Computed values

formula, symmetry, system, method, result
CuSe₂Cl, P2₁/c, "isolated sheet, 1 layer", rVV10, energy of cleavage 0.3 J m-2
Fe-Co compound Fe₅Co, P3̄m1, "(112̄0) slab, 5.9 Å film", HSE12s, D(E) averaged from about 0.2 eV below to about 0.2 eV above EF 0.203 states/eV per atom; spin polarization around the Fermi energy 7.73 %; max. atomic spin moment ms 3.306 μB
Fe-Pt-Cu compound FePtCu₂, I4̄m2, "Pd on the Pt site, 1 in 8", r2SCAN+rVV10, D(E) averaged from about 0.4 eV below to about 0.4 eV above EF 0.564 states/eV per atom; spin polarization around the Fermi energy -56.19 %; net spin magnetization integrated over the cell 29.33 μB; max. atomic spin moment ms 3.345 μB
Ti-Ta-Ru-Cu compound Ti₄TaRu₃Cu₂, Cm, "neutral Ti vacancy (site 1 of 4), 30-atom cell", PBEsol, D(E) averaged from about 0.4 eV below to about 0.4 eV above EF 0.711 states/eV per atom